| Crystal | Space group | Case | Theory | Remark | Surface energy [J/m^2] |
|---|---|---|---|---|---|
| InGa$_5$P$_3$As$_3$ (10-10) | #157 | 12.0 Å slab | DFT-r2SCAN | doubtful: it includes the strain energy of another functional's geometry | 0.62 |
| B27 titanium monosilicide (0 0 1) | - | 5.0 Å slab | DFT-PBEsol | doubtful: it includes the strain energy of another functional's geometry | 2.64 |
| tantalum arsenide (1 0 0) | #109 | 8.6 Å slab | DFT-PBEsol | - | 2.58 |
| Li$_2$Sn$_5$ (1 0 0) | #127 | 15.3 Å slab | PBE+D3(BJ) | - | 0.74 |